Calculations on Ca on Al's site next to Ge on Al's site in wurtzite AlN (P63mc) (charge -1, spin 1/2, about C1 symmetry, nucleus: Al with 4 N at 1.81 to 1.92 Å, 3.28 Å from the atom with the most spin) with DD-PBE0 on HSE06 geometries (remark: this charge is never the stable one; the isotropic part lacks core polarization) yield a ²⁷Al Fermi contact coupling A_iso of 15.7 MHz and a ²⁷Al dipolar hyperfine coupling b (A∥ = a_iso + 2b) of 1.63 MHz. With HSE06, we obtain for Al on Si's site next to B on Si's site in Si2N2O (Cmc21) (charge -1, spin 1/2, about C1 symmetry, nucleus: Al with 1 O at 1.71 Å and 3 N at 1.80 to 1.90 Å, part of the defect, 1.9 Å from the atom with the most spin) (remark: the isotropic part lacks core polarization) a ²⁷Al Fermi contact coupling A_iso of -24.4 MHz and a ²⁷Al dipolar hyperfine coupling b (A∥ = a_iso + 2b) of 0.40 MHz. Calculations on the Ni interstitial (Ni_{i}) in α-Al2O3 (charge +2, spin 1, about S6 symmetry, nucleus: Al with 6 O at 1.82 to 1.98 Å and 1 Ni at 2.24 Å, 2.24 Å from the atom with the most spin, mean of 2 alike) with r²SCAN on HSE06 geometries (remark: the isotropic part lacks core polarization) yield a ²⁷Al Fermi contact coupling A_iso of -5.20 MHz and a ²⁷Al dipolar hyperfine coupling b (A∥ = a_iso + 2b) of 1.08 MHz.